Sb2Te3 (P-3m1)
functional: r2SCAN meta-GGA
calculated least direct gap: 0.57 eV

GeNiS (Cc, No. 9)
functional: HSE06 hybrid DFT
calculated least direct gap: 1.83 eV

AuCuS (Cmcm, No. 63)
functional: HSE06 hybrid DFT
calculated least direct gap: 1.42 eV
density: 8.41 g/cm³
energy above competing phases: 33 meV/atom

AlSbO4 (P21212)
functional: HSE06 hybrid DFT
calculated least direct gap: 4.08 eV
density: 5.89 g/cm³

H6LiRb2Rh (P-3m1, No. 164)
functional: HSE06 hybrid DFT
calculated least direct gap: 4.74 eV

Zn3SeS2 (R3m)
functional: HSE06 hybrid DFT
calculated least direct gap: 2.76 eV

HfOS (R-3m, No. 166)
functional: HSE06 hybrid DFT
calculated least direct gap: 3.79 eV

scheelite-type BaWO4 (I41/a)
functional: HSE06 hybrid DFT
calculated least direct gap: 6.47 eV
density: 6.28 g/cm³
energy above competing phases: -113 meV/atom
expt.: density = 6.4 g/cm³ (tetragonal)

Br3K (R-3m, No. 166)
functional: HSE06+D3
calculated least direct gap: 3.41 eV
density: 3.70 g/cm³
energy above competing phases: 53 meV/atom

BaCrS2 (P4/nmm, No. 129)
functional: HSE06 hybrid DFT
calculated least direct gap: 1.14 eV

Cd2SiO4 (I-42m)
functional: HSE06 hybrid DFT
calculated least direct gap: 4.08 eV
density: 4.87 g/cm³
energy above competing phases: 8 meV/atom

O7P2RbSc (R3m, No. 160)
functional: HSE06 hybrid DFT
calculated least direct gap: 6.46 eV

Bi2Te3 (R-3m, No. 166)
functional: HSE06+D3
calculated least direct gap: 0.63 eV
density: 8.21 g/cm³
energy above competing phases: -63 meV/atom
expt.: smallest direct gap = 0.18 eV, density = 7.65 g/cm³ (tellurobismuthite)

BeCClY (Pmmn, No. 59)
functional: HSE06+D3
calculated least direct gap: 0.39 eV
density: 4.09 g/cm³
energy above competing phases: 199 meV/atom

Cs2MgO4Si (I-4, No. 82)
functional: HSE06 hybrid DFT
calculated least direct gap: 5.99 eV

CuI4Rb3 (I-43m, No. 217), nonmagnetic calculation
functional: r2SCAN+rVV10
calculated least direct gap: 2.89 eV